Compound; Space group; Case; Method; Remark; Result
monoclinic HfO2; -; interstitial B atom, net spin 1 μB at charge -2 and 0 μB at charge -3, in a metastable form at charge -3; DD-r2SCAN; "one charge is never the lowest (negative U); such values missed their lab check"; "Franck–Condon relaxation energy in charge state -2 after a vertical transition from charge state -3 1.06 eV; dimensionless Huang–Rhys coupling constant S for the defect relaxing in charge state -2 from its charge -3 geometry 31; effective phonon energy at charge -2, -2/-3 configuration coordinate 28 meV; Franck–Condon relaxation energy in charge state -3 after a vertical transition from charge state -2 1.03 eV; dimensionless Huang–Rhys coupling constant S for the defect relaxing in charge state -3 from its charge -2 geometry 30; effective phonon energy at charge -3, -2/-3 configuration coordinate 28 meV"
Ge; -; complex of a C substitutional and an interstitial H atom, net spin 1 μB at charge 0 and 0 μB at charge -1, in a metastable form at charge 0; HISS; "it has rearranged away from the named sites; from an extrapolated curve; such values missed their lab check"; "Franck–Condon relaxation energy in charge state 0 after a vertical transition from charge state -1 0.32 eV; dimensionless Huang–Rhys coupling constant S for the defect relaxing in charge state 0 from its charge -1 geometry 23"
GaN; -; interstitial Ru atom, net spin 1 μB at charge +1 and 0 μB at charge 0, in a metastable form at charge 0; DD-r2SCAN; "one charge is never the lowest (negative U); from an extrapolated curve; such values missed their lab check"; "Franck–Condon relaxation energy in charge state 0 after a vertical transition from charge state +1 1.31 eV; dimensionless Huang–Rhys coupling constant S for the defect relaxing in charge state 0 from its charge +1 geometry 66"
4H-SiC; P63mc; interstitial Co atom, net spin 2 μB at charge +1 and 1 μB at charge 0, in a metastable form at charge 0; DFT (r2SCAN); "one charge is never the lowest (negative U); such values missed their lab check"; Franck–Condon relaxation energy in charge state +1 after a vertical transition from charge state 0 0.91 eV
InGaZnO4; P2/m; substitutional Au on the Ga site, with its cations ordered, net spin 1 μB at charge +1 and 0 μB at charge 0; DFT (r2SCAN); "from an extrapolated curve; such values missed their lab check"; "Franck–Condon relaxation energy in charge state +1 after a vertical transition from charge state 0 0.48 eV; dimensionless Huang–Rhys coupling constant S for the defect relaxing in charge state +1 from its charge 0 geometry 12"
HfZrO4; Pc; missing Zr atom, net spin 0 μB at charge -2 and 1 μB at charge -3, in a metastable form at charge -2; DD-r2SCAN; "a lower electronic state was found; one charge is never the lowest (negative U); such values missed their lab check"; "Franck–Condon relaxation energy in charge state -2 after a vertical transition from charge state -3 2.44 eV; dimensionless Huang–Rhys coupling constant S for the defect relaxing in charge state -2 from its charge -3 geometry 44; effective phonon energy at charge -2, -2/-3 configuration coordinate 53 meV; effective phonon energy at charge -3, -2/-3 configuration coordinate 30 meV"
β-Si3N4; -; native Si interstitial, net spin 0 μB at charge +2 and 1 μB at charge +1; DFT (r2SCAN); such values missed their lab check; "Franck–Condon relaxation energy in charge state +2 after a vertical transition from charge state +1 0.68 eV; dimensionless Huang–Rhys coupling constant S for the defect relaxing in charge state +2 from its charge +1 geometry 14; effective phonon energy at charge +2, +2/+1 configuration coordinate 38 meV; Franck–Condon relaxation energy in charge state +1 after a vertical transition from charge state +2 0.70 eV; dimensionless Huang–Rhys coupling constant S for the defect relaxing in charge state +1 from its charge +2 geometry 20; effective phonon energy at charge +1, +2/+1 configuration coordinate 26 meV"
low quartz (SiO2); -; substitutional Zn on the Si site, net spin 1 μB at charge -1 and 0 μB at charge -2; DFT (r2SCAN); such values missed their lab check; "Franck–Condon relaxation energy in charge state -1 after a vertical transition from charge state -2 0.79 eV; dimensionless Huang–Rhys coupling constant S for the defect relaxing in charge state -1 from its charge -2 geometry 20; effective phonon energy at charge -1, -1/-2 configuration coordinate 26 meV; Franck–Condon relaxation energy in charge state -2 after a vertical transition from charge state -1 0.83 eV; dimensionless Huang–Rhys coupling constant S for the defect relaxing in charge state -2 from its charge -1 geometry 21; effective phonon energy at charge -2, -1/-2 configuration coordinate 27 meV"
diamond cubic Si; Fd-3m; interstitial Ta, net spin 3 μB at charge +2 and 2 μB at charge +1; HISS; "the spin is unsure; such values missed their lab check"; "Franck–Condon relaxation energy in charge state +2 after a vertical transition from charge state +1 0.09 eV; dimensionless Huang–Rhys coupling constant S for the defect relaxing in charge state +2 from its charge +1 geometry 3.1; effective phonon energy at charge +2, +2/+1 configuration coordinate 29 meV; Franck–Condon relaxation energy in charge state +1 after a vertical transition from charge state +2 0.09 eV; dimensionless Huang–Rhys coupling constant S for the defect relaxing in charge state +1 from its charge +2 geometry 2.9; effective phonon energy at charge +1, +2/+1 configuration coordinate 30 meV"
monoclinic ZrO2; -; substitutional Cr on the Zr site, net spin 3 μB at charge -1 and 4 μB at charge -2; DD-r2SCAN; such values missed their lab check; "Franck–Condon relaxation energy in charge state -1 after a vertical transition from charge state -2 2.18 eV; Franck–Condon relaxation energy in charge state -2 after a vertical transition from charge state -1 1.27 eV"
alpha-Al2O3; -; substitutional P on the O site, net spin 0 μB at charge +3 and 1 μB at charge +2, in a metastable form at charge +3; HISS; "it has rearranged away from the named sites; one charge is never the lowest (negative U); such values missed their lab check"; "Franck–Condon relaxation energy in charge state +3 after a vertical transition from charge state +2 2.77 eV; dimensionless Huang–Rhys coupling constant S for the defect relaxing in charge state +3 from its charge +2 geometry 42; effective phonon energy at charge +3, +3/+2 configuration coordinate 62 meV; Franck–Condon relaxation energy in charge state +2 after a vertical transition from charge state +3 2.78 eV; dimensionless Huang–Rhys coupling constant S for the defect relaxing in charge state +2 from its charge +3 geometry 63; effective phonon energy at charge +2, +3/+2 configuration coordinate 40 meV"
zincblende SiGe; F-43m; missing Ge atom, an ordered alloy, net spin 0 μB at charge 0 and 1 μB at charge -1; DFT (r2SCAN); "the same atoms are lower as another defect; the spin is unsure; such values missed their lab check"; "Franck–Condon relaxation energy in charge state 0 after a vertical transition from charge state -1 0.09 eV; dimensionless Huang–Rhys coupling constant S for the defect relaxing in charge state 0 from its charge -1 geometry 10; effective phonon energy at charge 0, 0/-1 configuration coordinate 9 meV; Franck–Condon relaxation energy in charge state -1 after a vertical transition from charge state 0 0.09 eV; dimensionless Huang–Rhys coupling constant S for the defect relaxing in charge state -1 from its charge 0 geometry 7.9; effective phonon energy at charge -1, 0/-1 configuration coordinate 11 meV"